DFT results

unfunctionalized AlN(10-10), ordered monolayer of the thiol C11H24OS (R-SH → RS* + H*, R = 11-hydroxyundecyl, H* on a surface anion), 2.59 × 10¹⁴ molecules/cm², 2 per cell; rev-vdW-DF2 (remark: this kind of calculation missed its lab check; such tilts were far too large); mean polar angle of the tail axes w.r.t. the surface normal: 62.5 degrees
cluster of 3 Fe atoms on the bare GaAs(110) surface, lowest-energy structure found, unreacted with the surface; GGA-PBEsol (remark: the same calculation in r2SCAN+rVV10 missed its lab check; rests on an intact structure that is metastable against reacting with the surface; its magnetic state differs between methods); per-atom dissociation energy of the supported cluster into isolated adatoms: 0.81 eV; E_f/atom, referenced to the bulk metal: 1.34 eV; E_bind per atom, free-atom reference (positive = stable): 4.32 eV